Calculated properties

## Hf5O9S (No. 2)
r²SCAN results
shear modulus: 90 GPa
elastic modulus: 232 GPa

## W3TcSi8 (No. 123)
r²SCAN results
formation energy: -0.34 eV atom⁻¹

## half-Heusler TiNiGe (F-43m)
PBEsol results
Wulff-averaged surface energy: 2.25 J m-2
equilibrium morphology flatness: 1
elongation of the Wulff shape: 1
sphericity of the equilibrium crystal shape: 0.94
formation energy at a particle size of 5 nm: -0.482 eV atom⁻¹

## Cu(O2)2 (No. 58), (011) surface plane
r2SCAN+U+rVV10 results
E_surf: 0.56 J m-2

## m-TaS3
r2SCAN+rVV10 results
bulk modulus B0: 48 GPa

## V2W4O17 (No. 2)
r²SCAN results
volume: 15.5 Å^3/atom

## TbAuZnAs2 (No. 156)
r²SCAN results
remark: 4f moments left out
total magnetic moment per atom: 0.00 Bohr magnetons per atom

## Hf2ZnSb3 (P-4m2)
r²SCAN results
formation energy: -0.45 eV atom⁻¹